Simulation summary

r2SCAN+D4 predicts that GeAs2 (Pbam) has a vacuum potential step across an isolated monolayer of 0.00 eV.
optB86b-vdW gives As2Te2S (R-3m) a vacuum potential step across an isolated monolayer of 0.00 eV.
r2SCAN+rVV10 gives ScSb3Te6 (R-3m) a vacuum potential step across an isolated monolayer of 0.00 eV.
vdW-DF-cx gives tetradymite Bi2Te2S a vacuum potential step across an isolated monolayer of 0.00 eV.